Simulation summary

LDA run on AgCo4Ir (P4/mmm, No. 123) finished: magnetic moment per atom = 1.00 μ_B/atom
r2SCAN run on Ni6AgAu (P4/mmm), spins ferromagnetic finished: magnetic moment per atom = 0.49 μ_B/atom
PBEsol run on Bi2ClO4Tm (P4/mmm, No. 123) finished: magnetic moment per atom = 0.25 μ_B/atom
BEEF-vdW run on Ag4MnSn (R3m, No. 160) finished: magnetic moment per atom = 0.00 μ_B/atom
PBEsol run on Ni2Fe2Co2Pd (Pm), Pm order with 42% unlike pairs finished: magnetic moment per atom = 1.43 μ_B/atom
r2SCAN run on Sc2TiInO6 (R3), at 4 GPa finished: magnetic moment per atom = 0.10 μ_B/atom
LDA run on Ba2Br2Fe2OSe2 (I4/mmm, No. 139) finished: magnetic moment per atom = 0.87 μ_B/atom
r2SCAN run on Co2Mn4NiPd (Amm2, No. 38) finished: magnetic moment per atom = 2.29 μ_B/atom
LDA run on Fe8Au (Immm), spins alternating (001) planes finished: magnetic moment per atom = 0.00 μ_B/atom
r2SCAN run on Ba2CoMg4Pt (Amm2, No. 38), Amm2 ordered phase, 67% dissimilar pairs finished: magnetic moment per atom = 0.18 μ_B/atom
HSE06 run on FeInMn6O2 (Fm-3m, No. 225), ε_biax = -3.6% in the (001) plane finished: magnetic moment per atom = 2.68 μ_B/atom
HISS run on InPu2Rh2 (P4/mbm, No. 127), ε_[100] = +2.4%, uniaxial finished: magnetic moment per atom = 2.05 μ_B/atom